Simulation summary

- atomic Br adsorbed on hydroxylated anatase TiO2(001), with 4.7 terminal OH per nm², coverage 0.78 per nm²: r²SCAN+rVV10 (remark: the real surface's reconstruction is left out) shortest bond from adsorbate Br to surface O 2.50 Å, shortest hydrogen bond donated by surface O-H groups, H···Br distance 2.29 Å
- Br2/Si(100)-(2×1) with OH and H on opposite ends of each dimer and every OH on the same side of the row, molecular adsorption, coverage 0.85 nm⁻²: r²SCAN+rVV10 (remark: at best metastable, as a reacted form is lower in r2SCAN+rVV10) shortest bond from adsorbate Br to surface O 2.54 Å, shortest hydrogen bond donated by surface O-H groups, H···Br distance 2.50 Å, largest change in Br-Br bond length on adsorption 0.048 Å